| crystal | case | method | remark | result |
|---|---|---|---|---|
| β-PbF2(111) surface | ligand transfer F* + HCl → Cl* + HF, which hands Cl to a top Pb atom (originally bonded to 7 F), in-plane supercell area: 1.35 nm2 | HSE06-D3(BJ)//r2SCAN+rVV10 | r2SCAN+rVV10 missed its lab check on barriers; a higher saddle may lie on the way; no saddle was found; other bonds change too | overall activation barrier including product desorption (maximum energy increase from any state to a subsequent one) 0.64 eV |
| five-coordinate site of GaF3(01-12) | ligand transfer F* + NbCl5 → Cl* + NbFCl4, which hands Cl to a top Ga atom (originally bonded to 5 F), in-plane supercell area: 2.01 nm2 | rev-vdW-DF2//r2SCAN+rVV10 | r2SCAN+rVV10 missed its lab check on barriers; a lower path may exist; a more strongly bound state lies off this path; no saddle was found; the ligand ends on another atom | overall activation barrier including product desorption (maximum energy increase from any state to a subsequent one) 0.98 eV |
| B out-diffusion at the Si-terminated tetragonal WSi2(112) surface | B_sub → B_ads at 1.2 atoms nm⁻², minimum-energy sites, subsurface site taken within the first 2.15 Å | rev-vdW-DF2 | not checked against measurements | overall activation barrier Ea (not ZPE-corrected) 0.81 eV; ΔZPE‡ -0.05 eV; pre-exp. factor (300 °C) 1.5e+13 s⁻¹ |
| inward diffusion of F at the Ru/Si-terminated CsCl-type RuSi(110) surface | 1.4 F atoms/nm², from its most stable site on the surface to that up to 2.15 Å deep | r2SCAN+rVV10 on rescaled rev-vdW-DF2 geometries | not checked against measurements; the shallow and deep sites lie at nearly one depth; the saddle leads to a state with a displaced host atom | overall activation barrier Ea (not ZPE-corrected) 5.51 eV |
| LiF(100) | ligand transfer F* + Si(CH3)4 → CH3* + SiF(CH3)3, which hands CH3 to a top Li atom (originally bonded to 5 F), 1.18 nm² cell | rev-vdW-DF2//r2SCAN+rVV10 | r2SCAN+rVV10 missed its lab check on barriers; a lower path may exist; includes a rearrangement after desorption | overall activation barrier including product desorption (maximum energy increase from any state to a subsequent one) 2.93 eV |
| pristine InP(110) surface | etch step *PH2 + *PH → *P + PH3(g) (PH3 forming from PH2 and a neighbouring PH; once the site has reacted with 3 HCl), in-plane supercell area: 1.47 nm2 | HSE06-D3(BJ)//r2SCAN+rVV10 | not checked against measurements; a better way to the gas may need less; a higher saddle may lie on the way; the initial surface may have a lower form; the reference surface relaxed to a lower form; the saddle covers only a later part of the step | overall activation barrier including product desorption (maximum energy increase from any state to a subsequent one) 1.61 eV |
| outward diffusion of N at the stepped Rh(211) surface | the most weakly bound atom of an adsorbed layer of 9.9 N atoms/nm² (7 per cell), with the others left on the surface, from its most stable site up to 2.15 Å deep to that on the surface | RPBE on rescaled rev-vdW-DF2 geometries | not checked against measurements; a whole plane shifted sideways, so it may depend on the slab's size | overall activation barrier Ea (not ZPE-corrected) 0.71 eV |
| outward transport of sulfur atoms at the ZrSi2 (021) facet terminated by silicon | c < a < b, 1.6 S nm⁻², lowest-energy site ≤ 2.58 Å deep to lowest-energy surface site | RPBE on rescaled rev-vdW-DF2 geometries | not checked against measurements; metastable, as a structure with a displaced host atom lies over 1 eV lower | overall activation barrier Ea (not ZPE-corrected) 0.27 eV |
| outward transport of fluorine atoms at the TaSi2 (10-12) facet terminated by silicon | subsurface (up to 2.15 Å deep) → surface, most stable site of each, for the weakest-bound F at 4.9 atoms/nm² (5/cell), others still adsorbed | RPBE on rescaled rev-vdW-DF2 geometries | not checked against measurements; a host atom moved far off its site | overall activation barrier Ea (not ZPE-corrected) 0.28 eV |
| nitrogen outdiffusion at the niobium (110) surface | 1.6 N atoms/nm², from the lowest-energy site at a depth of 2.15–4.3 Å to the lowest-energy site within 2.15 Å below the surface | rev-vdW-DF2 | this method missed its lab check | overall activation barrier Ea (not ZPE-corrected) 1.89 eV; ΔZPE‡ -0.03 eV; pre-exp. factor (300 °C) 8.6e+12 s⁻¹ |
| fluorinated (10-10) facet of wurtzite-phase ZnO carrying 11.9 F per square nanometre | ligand transfer F* + SiHCl(CH3)2 → Cl* + SiHF(CH3)2, which hands Cl to a top Zn atom (originally bonded to 4 F and 1 O), in-plane supercell area: 1.34 nm2 | RPBE//r2SCAN+rVV10 | r2SCAN+rVV10 missed its lab check on barriers; a lower path may exist; a more strongly bound state lies off this path; the surface is metastable, as it has a lower form | overall activation barrier including product desorption (maximum energy increase from any state to a subsequent one) 1.09 eV |
| otherwise H-covered Si(001)-2×1 | reaction GeH3* + H* → GeH2* + H2(g) (elimination from an adsorbed fragment; the group's H leaves with the other site's H) at the two atoms of one dimer (Ge-GeH3 and Ge-H), 2.36 nm² cell | RPBE//r2SCAN+rVV10 | not checked against measurements; the path ends above the lowest product, and the step's own rise may be far lower; the path's product lies well above the lowest | effective energy barrier including the desorption step (largest climb from any state to any later state) 1.84 eV |
| inward migration of F at the Ni-terminated (100) surface of δ-Ni2Si | axes b < a < c, the most weakly bound atom of an adsorbed layer of 5.7 F atoms/nm² (3 per cell), with the others left on the surface, from its most stable site on the surface to that up to 2.15 Å deep | rev-vdW-DF2 | not checked against measurements; the saddle leads to a state with another adatom moved | overall activation barrier Ea (not ZPE-corrected) 3.10 eV; ΔZPE‡ -0.02 eV; pre-exp. factor (300 °C) 1.9e+12 s⁻¹ |
| O diffusion from a deeper to a shallower site at Si/Ti-terminated Ti5Si3(0001) | 2.1 O atoms/nm², from the lowest-energy site at a depth of 2.15–4.3 Å to the lowest-energy site within 2.15 Å below the surface | rev-vdW-DF2 | not checked against measurements | overall activation barrier Ea (not ZPE-corrected) 2.68 eV; ΔZPE‡ -0.01 eV; pre-exp. factor (300 °C) 5.6e+12 s⁻¹ |
| hydroxylated hexagonal-phase La2O3 (0001) (OH coverage = 10.0 nm⁻²) | reaction O-H* + O-AlCl2* → (O)2AlCl* + HCl (later ligand exchange; following O-H* + AlCl3 → O-AlCl2* + HCl; the grafted Al is bonded to one O and one OH of the surface), 1.20 nm² simulation cell | RPBE//r2SCAN+rVV10 | r2SCAN+rVV10 missed its lab check on barriers; the products lie above the transition state; the saddle covers only part of the step | effective energy barrier including the desorption step (largest climb from any state to any later state) 1.52 eV |
| outward transport of fluorine atoms at the PtSi (011) facet terminated by silicon | b < a < c setting, least strongly bound atom of a 5.1 nm⁻² F adlayer (4/cell), the rest staying adsorbed, lowest-energy site 2.37–4.73 Å deep → lowest-energy site ≤ 2.37 Å deep | r2SCAN+rVV10 on rescaled rev-vdW-DF2 geometries | not checked against measurements | overall activation barrier Ea (not ZPE-corrected) 1.42 eV |
| α-cristobalite SiO2(101) with single silanols (one OH per surface Si) at 4.9 per nm² | reaction O-Ga(NMe2)2* + H → O-Ga(NMe2)(NMeCH2)* + H2 (hydrogen abstraction by a radical; following O-H* + Ga(NMe2)3 → O-Ga(NMe2)2* + HNMe2; the grafted Ga is bonded to one O and one OH of the surface), 1.63 nm² simulation cell | rev-vdW-DF2//r2SCAN+rVV10 | not checked against measurements; includes a rearrangement after desorption | effective energy barrier including the desorption step (largest climb from any state to any later state) 0.00 eV |
| β-Si3N4(0001) with 6.0 NH2 and 6.0 NH per nm² | reaction N-H* + N-Ga(NH2)2* → (N)2Ga(NH2)* + NH3 (condensation; following N-H* + GaMe3 → N-GaMe2* + CH4 and then N-GaMe2* + NH3 → N-GaMe(NH2)* + CH4 and then N-GaMe(NH2)* + NH3 → N-Ga(NH2)2* + CH4; the grafted Ga is bonded to one N and one NH2 of the surface), 1.50 nm² cell | HSE06-D3(BJ)//r2SCAN+rVV10 with a CCSD(T) cluster correction | not checked against measurements; a higher saddle may lie on the way; the path ends above the lowest product, and the step's own rise may be far lower; the saddle covers only part of the step | overall Ea (max. rise from any state to a later state, incl. desorption) 1.00 eV |
| inward Si diffusion at the ε-TaN(10-11) surface with N termination | Si at 1.2 atoms/nm², initial state the most stable surface site, final state the most stable site 2.15–4.3 Å beneath the surface | RPBE on rescaled rev-vdW-DF2 geometries | not checked against measurements; the saddle leads to a state with a displaced host atom | overall activation barrier Ea (not ZPE-corrected) 8.11 eV |
| outward diffusion of C at the ferromagnetic Co(0001) surface | 2.1 C atoms/nm², from its most stable site up to 2.15 Å deep to that on the surface | r2SCAN+rVV10 on rescaled rev-vdW-DF2 geometries | the same calculation in rev-vdW-DF2 missed its lab check | overall activation barrier Ea (not ZPE-corrected) 1.25 eV |
| pristine RuO2(110) surface | etch step *OH + *OH → *O + H2O(g) (H2O forming from OH and a neighbouring OH; once the site has reacted with 2 HF), in-plane supercell area: 1.18 nm2 | rev-vdW-DF2//r2SCAN+rVV10 | not checked against measurements; a better way to the gas may need less; its electronic state is in doubt; other bonds change too; r2SCAN+rVV10's magnetism here may be an artefact; the initial surface may have a lower form | overall activation barrier including product desorption (maximum energy increase from any state to a subsequent one) 2.80 eV |
| inward transport of oxygen atoms at the (10-11)-oriented ruthenium surface | θ_O = 15.1 nm⁻² (10 atoms/cell), least-bound adatom, IS: lowest on-surface minimum, FS: lowest subsurface minimum at depth ≤ 2.15 Å, rest of the adlayer still adsorbed | rev-vdW-DF2 | not checked against measurements; a lower route may have been missed; the highest saddle may be that of a move along the surface | overall activation barrier Ea (not ZPE-corrected) 2.39 eV; ΔZPE‡ -0.02 eV; pre-exp. factor (300 °C) 5.9e+12 s⁻¹ |
| Ge(111) covered by 1 ML H (one per top Ge atom) | etch step (*Ge)GeF3 + F(g) → *Ge• + GeF4(g) (F• breaking the last Ge-Ge back bond; once the site has reacted with 2 HF), in-plane supercell area: 1.25 nm2 | rev-vdW-DF2//r2SCAN+rVV10 | r2SCAN+rVV10 missed its lab check on barriers; its electronic state is in doubt; no saddle was found; semilocal DFT tends to lower or remove radicals' barriers | overall activation barrier including product desorption (maximum energy increase from any state to a subsequent one) 0.23 eV |
| hydroxylated monoclinic HfO2 (-111) with terminal OH, bridging OH and H2O densities of 2.3, 2.3 and 2.3 nm⁻² respectively | reaction O-H* + Hf(NEtMe)4 → O-Hf(NEtMe)3* + HNEtMe (first ligand exchange), computational cell spanning 1.31 nm^2 | RPBE//r2SCAN+rVV10 | r2SCAN+rVV10 missed its lab check on barriers; other bonds change too; the path ends above the lowest product, and the step's own rise may be far lower | overall Ea (max. rise from any state to a later state, incl. desorption) 1.27 eV |